DFT results

Compound  Space group  System  Theory  Remark  Result
ZnInGaO4  R3m, rhombohedral  tin on the gallium site (Sn_{Ga}), modeled as ordered, charge state q = +1  r2SCAN  -  Sn displacement from the ideal lattice site 0.01 angstrom
methylated amorphous SiO2 with 2.8 Si-CH3/nm² and 1.4 OH/nm² (model of SiOCH)  -  reaction BuPO3H2 → O2P(OH)Bu* + H* (by O-H scission, opening one of the surface's Si-O bonds; BuPO3H2 = butylphosphonic acid), at a gas pressure of 10 Pa, in a 1.45 nm² simulation cell  transition-state theory on r²SCAN+rVV10  this method missed its lab check on sticking probabilities; a lower path may exist; one patch of a glass that a learned potential made; the slab may have a lower form; with estimated vibrations  log10 of the frequency factor for reaction of the adsorbed molecule in s⁻¹ at 250 °C 11.7; log10 of the surface reaction rate constant relative to the adsorbed state, k in s⁻¹, T = 250 °C -4.0
m-HfO2  -  vacancy–tungsten complex (V_{O}–W_{Hf}), most favourable atomic arrangement for each defect charge  DD-r²SCAN  its two charges lie on unlike sites or axes; not checked against measurements  acceptor level (0/-) above Ev 5.07 eV; d(ET − EV)/dp, 0/-1 level 31 meV/GPa; ∂(E_CBM − ε(0/-1))/∂P -23 meV/GPa
antiparallel bilayer of GaSe-type AlS on H-MoTe2 in AbA CbbC stacking  -  stacking sequence read from the bottom up, capital letters denote anions, lattice-matched by strain  HSE06 on r²SCAN+rVV10 geometries  not checked against measurements  theoretical Eg 1.2 eV
A-La2O3  -  hydrogen diffusing interstitially, path: the lowest for long-range travel within one plane, charge -1  r2SCAN  not checked against measurements  barrier height for migration 1.30 eV; migration volume (positive if pressure raises the barrier) 11.6 Å3; biaxial strain sensitivity of the activation energy for migration, (001) plane, tension positive 62 meV/%; minimum strain derivative of the migration barrier over orientations, uniaxial stress along [100] (tensile strain positive) -83 meV/%; maximum strain derivative of the migration barrier over orientations, uniaxial stress along [100] (tensile strain positive) 60 meV/%
4H-SiC  -  vacancy–vacancy complex (V_{C}–V_{C}), polytype 4H, defect charge -2, C position with 4-fold Si coordination at 1.89 Å  r2SCAN  such values missed their lab check  C 1s EB(defective) − EB(pristine), initial state only, single atom, 3rd highest value of 3 kinds of site at 2.6 Å from the defect centre -0.91 eV; C 1s BE shift vs. defect-free bulk in the initial-state approximation (single atom 2.6 Å from the defect centre, 2nd highest in value of 3 environments at this distance) -0.82 eV; initial-state ΔEB(C 1s), defective minus perfect crystal, for a single atom 2.6 Å from the defect centre (highest signed value of 3 site types there) -0.68 eV; C 1s EB(defective) − EB(pristine) in the initial-state picture for an atom 2.8 Å from the defect centre -1.03 eV; C 1s binding energy shift from the defect-free crystal in the initial-state approximation, for one atom 3.4 Å from the defect centre (lower value of 2 site types at this distance) -0.68 eV; initial-state chemical shift of the carbon 1s binding energy, referenced to the perfect lattice, for the atom with the higher value of 2 distinct kinds lying 3.4 Å from the centre of the defect -0.37 eV
H_i in amorphous In2O3  -  sample #1, 180 atoms  DD-PBE0  a learned potential made the glass; not checked against measurements  thermodynamic transition level (+1/-1) below EC (most favorable site per charge state, only hydride configurations at q = -1) -1.21 eV; (+1/-1) charge transition level below the conduction band minimum, between the most stable site of each charge state -0.78 eV
baddeleyite (ZrO2)  -  aluminum on the zirconium site (Al_{Zr}), charge 0, spin 1/2, about C1 symmetry, nucleus: Zr with 7 O at 2.04 to 2.30 Å, 4.77 Å from the atom with the most spin  DD-PBE0 on HSE06 geometries  a lower, rearranged state exists; the isotropic part is numerically unsure by about 3 MHz; the isotropic part lacks core polarization  ⁹¹Zr isotropic hyperfine coupling constant -0.21 MHz
freestanding Hf0.5Zr0.5O2 membrane with (100) faces and 6 cation layers, derived from the polar oIII polymorph (Pca2_1)  -  polar axis [001], Hf planes alternating with Zr planes, NH-for-O substitution at a coverage of 1 per 26 Å² on each surface  r²SCAN+rVV10  not checked against measurements  ratio of mid-film to bulk polar displacement along the bulk polar direction 82 %; magnitude of the in-plane cation off-centering relative to the anions at the slab center 0.238 angstrom; surface-normal component of the polar displacement at mid-thickness (cations vs. anions, toward the positive face) 0.006 angstrom
YNiIn  P-62m  r2SCAN structure  r²SCAN + SOC + Boltzmann transport with a constant mean free path  the same calculation in r2SCAN missed its lab check; so anisotropic that a polycrystal's value can lie far from the mean  effective carrier density derived from the magnitude of the averaged Hall coefficient at 295 K 2.72 ×10²² cm⁻³; carrier Hall mobility normalised to a mean free path of 1 nm at 295 K 1.61 cm²/(V s)
reaction HCl* → Cl* + H* on Si-terminated tetragonal MoSi2(112) precovered with 4.8 Cl per nm²  -  supercell area of 1.24 nm²  harmonic transition-state theory on r²SCAN+rVV10//rev-vdW-DF2  the same calculation in rev-vdW-DF2 missed its lab check on clean surfaces' barriers; the surface itself rearranges; the layer rearranges into a higher form than its reference, and a lower one may exist  log10 of the forward rate coefficient in s⁻¹ at 200 °C 8.5; log10 of the forward rate coefficient in s⁻¹ at 300 °C 9.2; log10 of the forward rate coefficient in s⁻¹ at 400 °C 9.7; log10 kb (s⁻¹ per site, unit coverages) at 300 °C 0.2; log10 of the reactive sticking probability at 300 °C, assuming no blocking by the layer -3.7
polar orthorhombic (Pca21) ZrO2 with Ti on 6.25% of the cation sites  -  (111) film at 0% biaxial strain, one quasi-random Zr30Ti2O64 cell, lowest unconstrained path found for polarization reversal in 32 formula units  r2SCAN  not checked against measurements  switching barrier Eb 27.2 meV per formula unit
tetragonal rutile SnO2  -  nitrogen on the oxygen site (N_{O}), q = +3, S = 1, approximate C1 symmetry  HSE06  such values missed their lab check; this charge is never the stable one; not corrected for spin contamination  axial ZFS DSS from the spin-spin interaction alone 33319 MHz; spin-spin ZFS parameter abs(ESS) 451 MHz
(0001) surface of β-Si3N4 bearing 6.0 NH2 and 6.0 NH per square nanometer  -  band of the rock of NH2 bonded to Si (the lower in wavenumber of 2 such; one mode per cell) at the reacting site after the step N-H* + HfCp(NMe2)3 → N-Hf(C5H5)(NMe2)2* + HNMe2, 1.5 nm² surface cell  rev-vdW-DF2  not checked against measurements; the product may have lower forms; less sure, as it couples to atoms that were held  absolute IR intensity A per cell (E-field perpendicular to the surface) 14 km/mol
the gas-phase reaction CrO2F2 → CrO2F + F  -  -  a collision-limit estimate on CCSD(T)//PBE0-D3(BJ)  not checked against measurements; the program warned about an electronic state; a large T1 diagnostic  log₁₀ of the upper-bound high-pressure-limit rate coefficient in s⁻¹ at 200 °C -27.6; log₁₀ of the upper-bound high-pressure-limit rate coefficient in s⁻¹ at 300 °C -19.6; log₁₀ of the upper-bound high-pressure-limit rate coefficient in s⁻¹ at 400 °C -14.1
CH3I(ads) → CH3(ads) + I(ads) on the Mo(111) surface  -  -  optB88-vdW//rev-vdW-DF2  the same calculation in rev-vdW-DF2 missed its lab check  energy barrier for the surface reaction from the adsorbed initial state 0.07 eV; TS energy vs. gas-phase reactant -1.05 eV
pristine copper (111) substrate  -  F atom (bonded to 3 Cu of the surface; one of 3 alike) of reacted BrF3 (split into Br (on Cu) and 3 × F (on Cu)), surface coverage 1.14 nm⁻²  r²SCAN+rVV10  other products may be lower  shortest F–Cu bond length to the surface 2.02 angstrom; maximum bond length r_max(F–Cu_surf) 2.11 angstrom; height h above the top non-H atom of the adsorbate-free slab 1.4 angstrom
Mo lattice-matched in-plane to an W(110) substrate  -  -  r²SCAN+rVV10  -  pseudomorphic strain of the layer relative to its own body-centred cubic (110) plane (positive when stretched) 0.6 %
Si27C18O45H54 model of porous organosilicate glass (SiCOH) with two methyls for every three silicon atoms  -  one Ar atom, lowest-energy interstitial site of one cell, centre 2.91 Å from the nearest pristine host atom, shortest contact with the host Ar···H 3.00 Å  r²SCAN+rVV10  not checked against measurements; the glass is a bond-switching model  solution energy (relative to the free gas, negative if bound) -0.20 eV; change in zero-point energy on dissolution 0.01 eV
Si(111):H with one H per top Si  -  etch step (*Si)SiF3 + H2O(g) → *SiH + SiF3(OH)(g) (H2O breaking the last Si-Si back bond; once the site has reacted with 2 HF), 1.15 nm² supercell  HSE06-D3(BJ)//r²SCAN+rVV10  not checked against measurements  adsorption energy E_ads prior to reaction, with negative values for exothermic adsorption -0.19 eV; ΔE_rxn (separated reactants → separated products) -1.22 eV; reaction energy from the separated reactants to the adsorbed products, before desorption -1.63 eV; desorption energy of the volatile product 0.40 eV
the reaction AlH* → Al* + H* on Al-terminated RuAl(100)  -  -  rev-vdW-DF2  -  aluminum-hydrogen distance in the activated complex (bond being broken) 3.46 angstrom; magnitude of the imaginary frequency at the transition state in the rigid-slab approximation 52 cm^-1; Q_ads^TS (Bader, net) -0.83 e; ΔZPE‡ (forward) -0.02 eV
gas-phase dissociation SiH3(StBu)⁺ → SiH2(StBu)⁺ + H  -  -  ωB97M-V//ωB97X-D3(BJ)  not checked against measurements  E_diss at 0 K 1.76 eV
amorphous In-Ga-Zn oxide (In:Ga:Zn = 5:1:6)  -  O atom (neighbours Zn at 1.97 Å (which has 3 O), In at 2.12 Å (5 O), Zn at 2.14 Å (5 O), Zn at 2.14 Å (4 O); 2.59 Å from the defect) at interstitial H (charge 0; as H on metal; nearest metals Zn at 1.7 Å, Zn at 1.7 Å, In at 3.0 Å, Ga at 3.3 Å and Zn at 3.7 Å)  r2SCAN  a learned potential made the glass; the structure isn't a minimum in HSE06; this form is never the stable one in HSE06  Fermi contact coupling A_iso of ¹⁷O -32.8 MHz; smallest-magnitude principal value of the ¹⁷O hyperfine tensor -8.5 MHz; intermediate-magnitude principal value of the ¹⁷O hyperfine tensor -9.1 MHz; largest-magnitude principal component of the oxygen-17 hyperfine interaction -80.9 MHz
gas-phase reaction SiH3(OSiH3) → SiH3 + OSiH3  -  -  ωB97M-V//PBE0-D3(BJ)  not checked against measurements  reaction enthalpy for bond cleavage at 298 K 532.6 kJ/mol; reaction Gibbs free energy at 298 K and 1 bar 487 kJ/mol; reaction Gibbs free energy at 500 K and 1 bar 453 kJ/mol; reaction Gibbs free energy at 700 K and 1 bar 419 kJ/mol